Calculated properties

* Mg6PdIn (P4/mmm): r2SCAN modulus of the indium nuclear quadrupole coupling e²Qq/h 67.3 MHz, highest In NQR frequency 11.2 MHz
* LaMn2C3 (Cmcm): r2SCAN modulus of the manganese nuclear quadrupole coupling e²Qq/h 66.8 MHz, highest Mn NQR frequency 20.0 MHz
* CsLaIn2Br6 (R3): r²SCAN+rVV10 modulus of the lanthanum nuclear quadrupole coupling e²Qq/h 4.25 MHz, highest La NQR frequency 0.912 MHz
* BaCu(PO4)Cl (P2_12_12_1): r²SCAN+U modulus of the chlorine nuclear quadrupole coupling e²Qq/h 9.05 MHz, highest Cl NQR frequency 5.11 MHz
* Ta2VC2 (R-3m): r2SCAN modulus of the vanadium nuclear quadrupole coupling e²Qq/h 1.80 MHz, highest V NQR frequency 0.385 MHz, electric field gradient V_zz at C 0.23 ×10²¹ V/m², carbon electric field gradient (EFG) asymmetry parameter 0.00
* CaPdPtIn5 (Imm2): r2SCAN modulus of the palladium nuclear quadrupole coupling e²Qq/h 35.6 MHz, highest Pd NQR frequency 10.6 MHz
* Ag3TcI2Cl6 (C2/m): r²SCAN+rVV10 modulus of the iodine nuclear quadrupole coupling e²Qq/h 628 MHz, highest I NQR frequency 178 MHz
* RbKSnSe2S (P-1): r²SCAN+rVV10 modulus of the potassium nuclear quadrupole coupling e²Qq/h 0.950 MHz, highest K NQR frequency 0.519 MHz, electric field gradient V_zz at Sn 12.1 ×10²¹ V/m², tin electric field gradient (EFG) asymmetry parameter 0.95, electric field gradient V_zz at S -12.9 ×10²¹ V/m², sulfur electric field gradient (EFG) asymmetry parameter 0.50
* Rb2Cr2TiSe6 (C2/m): r²SCAN+rVV10 modulus of the chromium nuclear quadrupole coupling e²Qq/h 1.05 MHz, highest Cr NQR frequency 0.527 MHz, electric field gradient V_zz at Ti 0.26 ×10²¹ V/m², titanium electric field gradient (EFG) asymmetry parameter 0.99, modulus of the titanium nuclear quadrupole coupling e²Qq/h 1.53 MHz, highest Ti NQR frequency 0.293 MHz
* Dion–Jacobson CsNdTa2O7 (P4/mmm): r2SCAN modulus of the tantalum nuclear quadrupole coupling e²Qq/h 1303 MHz, highest Ta NQR frequency 279 MHz
* K2Ca2Si2O7 (P-31m): r2SCAN modulus of the calcium nuclear quadrupole coupling e²Qq/h 0.766 MHz, highest Ca NQR frequency 0.164 MHz, electric field gradient V_zz at Si 3.84 ×10²¹ V/m², silicon electric field gradient (EFG) asymmetry parameter 0.00
* BaInGe2Se6 (C2/c): r²SCAN+rVV10 modulus of the indium nuclear quadrupole coupling e²Qq/h 93.1 MHz, highest In NQR frequency 14.8 MHz, electric field gradient V_zz at Ge 5.43 ×10²¹ V/m², germanium electric field gradient (EFG) asymmetry parameter 0.16, modulus of the germanium nuclear quadrupole coupling e²Qq/h 25.7 MHz, highest Ge NQR frequency 4.28 MHz
* Zn6GaAl12 (R-3): r2SCAN modulus of the gallium nuclear quadrupole coupling e²Qq/h 5.01 MHz, highest Ga NQR frequency 2.50 MHz
* C4H5BrN2S (Pca2_1): r²SCAN+rVV10 modulus of the bromine nuclear quadrupole coupling e²Qq/h 46.6 MHz, highest Br NQR frequency 25.2 MHz
* La3MnWO6S3 (P63/m): r2SCAN modulus of the manganese nuclear quadrupole coupling e²Qq/h 6.71 MHz, highest Mn NQR frequency 2.01 MHz, electric field gradient V_zz at W -48.4 ×10²¹ V/m², tungsten electric field gradient (EFG) asymmetry parameter 0.00, electric field gradient V_zz at O 3.76 ×10²¹ V/m², oxygen electric field gradient (EFG) asymmetry parameter 0.85
* Ba3Sr2Au4Zn2 (P-3m1): r²SCAN+rVV10 modulus of the zinc nuclear quadrupole coupling e²Qq/h 23.5 MHz, highest Zn NQR frequency 7.04 MHz
* Sc3NiCu2Al3 (P-62m): r2SCAN modulus of the nickel nuclear quadrupole coupling e²Qq/h 12.8 MHz, highest Ni NQR frequency 6.41 MHz, electric field gradient V_zz at Cu 4.92 ×10²¹ V/m², copper electric field gradient (EFG) asymmetry parameter 0.00, modulus of the copper nuclear quadrupole coupling e²Qq/h 26.2 MHz, highest Cu NQR frequency 13.1 MHz
* CaNiIn4 (Pmma): r2SCAN modulus of the nickel nuclear quadrupole coupling e²Qq/h 5.00 MHz, highest Ni NQR frequency 2.80 MHz
* YRh2Ga3 (P6/mmm): r2SCAN modulus of the gallium nuclear quadrupole coupling e²Qq/h 46.3 MHz, highest Ga NQR frequency 24.6 MHz
* ScMnGa2 (Cmcm): r2SCAN modulus of the manganese nuclear quadrupole coupling e²Qq/h 17.8 MHz, highest Mn NQR frequency 4.79 MHz, electric field gradient V_zz at Ga 5.31 ×10²¹ V/m², gallium electric field gradient (EFG) asymmetry parameter 0.27, modulus of the gallium nuclear quadrupole coupling e²Qq/h 21.9 MHz, highest Ga NQR frequency 11.1 MHz
* ScZrFeCo (P4mm): r2SCAN modulus of the cobalt nuclear quadrupole coupling e²Qq/h 23.3 MHz, highest Co NQR frequency 4.99 MHz
* As2SO6 (P2_12_12): r²SCAN+rVV10 modulus of the sulfur nuclear quadrupole coupling e²Qq/h 8.20 MHz, highest S NQR frequency 4.37 MHz
* Pd2Zn3In (P6/mmm): r2SCAN modulus of the zinc nuclear quadrupole coupling e²Qq/h 24.6 MHz, highest Zn NQR frequency 7.38 MHz, electric field gradient V_zz at In 15.1 ×10²¹ V/m², indium electric field gradient (EFG) asymmetry parameter 0.00, modulus of the indium nuclear quadrupole coupling e²Qq/h 282 MHz, highest In NQR frequency 46.9 MHz
* Sc6InAl (P4/mmm): r2SCAN modulus of the aluminum nuclear quadrupole coupling e²Qq/h 0.765 MHz, highest Al NQR frequency 0.229 MHz
* Ag2PbRuBr8 (P2/m): r²SCAN+rVV10 modulus of the ruthenium nuclear quadrupole coupling e²Qq/h 103 MHz, highest Ru NQR frequency 29.1 MHz
* TiPd2Au2 (C2/m): r2SCAN modulus of the palladium nuclear quadrupole coupling e²Qq/h 76.9 MHz, highest Pd NQR frequency 21.2 MHz
* TiCuAs2 (P4/nmm): r2SCAN modulus of the copper nuclear quadrupole coupling e²Qq/h 4.75 MHz, highest Cu NQR frequency 2.38 MHz
* CuNiCrO4 (Imma): r²SCAN+U modulus of the nickel nuclear quadrupole coupling e²Qq/h 7.51 MHz, highest Ni NQR frequency 3.76 MHz, electric field gradient V_zz at Cr -1.78 ×10²¹ V/m², chromium electric field gradient (EFG) asymmetry parameter 0.42, modulus of the chromium nuclear quadrupole coupling e²Qq/h 6.45 MHz, highest Cr NQR frequency 3.32 MHz
* CrNi2Pd (P4/mmm): r2SCAN modulus of the nickel nuclear quadrupole coupling e²Qq/h 7.88 MHz, highest Ni NQR frequency 4.29 MHz, electric field gradient V_zz at Pd -3.29 ×10²¹ V/m², palladium electric field gradient (EFG) asymmetry parameter 0.21, modulus of the palladium nuclear quadrupole coupling e²Qq/h 52.4 MHz, highest Pd NQR frequency 15.6 MHz
* Bi2NiGeO6 (R3): r²SCAN+U modulus of the germanium nuclear quadrupole coupling e²Qq/h 6.62 MHz, highest Ge NQR frequency 1.10 MHz
* KGdCoO3 (Cmcm): r²SCAN+U modulus of the gadolinium nuclear quadrupole coupling e²Qq/h 677 MHz, highest Gd NQR frequency 371 MHz, electric field gradient V_zz at Co 7.18 ×10²¹ V/m², cobalt electric field gradient (EFG) asymmetry parameter 0.51, modulus of the cobalt nuclear quadrupole coupling e²Qq/h 72.9 MHz, highest Co NQR frequency 15.2 MHz
* Zr2Cr2Si2C (C2/m): r2SCAN modulus of the chromium nuclear quadrupole coupling e²Qq/h 13.2 MHz, highest Cr NQR frequency 7.45 MHz, electric field gradient V_zz at Si 2.63 ×10²¹ V/m², silicon electric field gradient (EFG) asymmetry parameter 0.37, electric field gradient V_zz at C -2.90 ×10²¹ V/m², carbon electric field gradient (EFG) asymmetry parameter 0.45